Computed values

Formula  Symmetry  Case  Theory  Remark  Result  lab value
BaSrTiSe$_{4}$  P2$_{1}$/m, no. 11  -  r²SCAN+SOC  doubtful  hole mass (harmonic mean over directions) 0.929 m_e  -
ZrCdGa$_{2}$  P4/mmm, no. 123  pressure: 1.5 GPa  HISS  -  density of states within about 0.2 eV of the Fermi level 0.251 states/eV per atom; mean Fermi velocity 9.141 10⁵ m/s  -
RbNiSbF$_{6}$  P3, no. 143  -  HSE06  -  largest spin moment on one atom 1.783 μB  -
B2 CoFe  Pm$\bar{3}$m, no. 221  -  r²SCAN-L  -  magnetic moment 2.29 μB/atom  saturation moment per atom = 2.4 μB (nearly complete atomic order)
BaSr$_{3}$Sb$_{2}$O  I4mm, no. 107  -  PBEsol  -  electron effective mass 0.17 m_e  -
TiZnNi6  Cmmm  -  SevenNet-0 (machine-learned potential)  -  bulk modulus 200 GPa  -
ZrS2  Fd-3m  -  PBEsol  -  highest zone-centre vibration of the computed cell 327.5 cm⁻¹  -
SnS$_{2}$  Pna2$_{1}$, no. 33  -  PBEsol  -  calculated band gap 1.67 eV  SnS2 (hexagonal, P-3m1): band gap = 2.3 eV
YInSe$_{2}$  R3m, no. 160  -  PET-OMAD-S (machine-learned potential)  -  volume 27.4 Å³/atom  -
InAl$_{3}$AsSb$_{3}$  R3m, no. 160  -  LDA  without LO-TO splitting  highest zone-center phonon 339 cm-1  -
GaAlPSb  Pmm2, no. 25  -  LDA  -  volume 23.8 Å³/atom  -
ordered HfTe0.5Se0.5S4  P-1  -  optB88-vdW  doubtful: it includes the strain energy of another functional's geometry  formation energy -0.85 eV/atom  -